- TaSbO5 [C2/c, No. 15]: r2SCAN+rVV10 bulk elastic modulus 229 GPa
- Sc2AsTe [P63/mmc, No. 194], pair: As Te: PET-MAD, in a cluster expansion on structures that the potential relaxed and DFT didn't order–disorder transition temperature from an MLIP-based cluster expansion 2660 K, fraction of antisite defects at 1000 K (ML potential cluster expansion) 1.1 %, ordering energy from an MLIP-based cluster expansion 79 meV/atom
- Ca3ZnO [Imma, No. 74]: r²SCAN mass per unit volume 3.03 g/cm3, energy relative to the most stable decomposition products 54 meV/atom, cohesive energy (E_coh) 3.45 eV per atom, DOS at EF 0.54 per eV per atom
- Ca3RhGa3 [Imm2, No. 44], spin-orbit: if heavy: r²SCAN Allen-Dynes logarithmic average frequency ωln (r2SCAN, any SOC correction included) 11.0 meV, clean-limit λL (r2SCAN, SOC-corrected where applicable) 64 nm, r2SCAN superconducting coherence length in the clean limit, including any spin-orbit correction 1040 nm, λ⟨ω²⟩ 87.9 meV²
- BiGa2Se4 [P4/nnc, No. 126]: G0W0 with spin-orbit coupling computed band gap 2.37 eV
- Ca6SnO8 [Fm-3m], (111) surface: r²SCAN E_surf 1.64 J/m^2
- LaMn2Ge2 [I4/mmm, No. 139]: r²SCAN magnetic moment per atom 0.00 μB/atom; vs experiment: saturation moment per atom = 0.6 μB (ThCr2Si2 type, powder, 4.2 K, at 20 kOe, Faraday method)
- Ba2InO3I [P4/nmm, No. 129]: HSE06 computed band gap 2.92 eV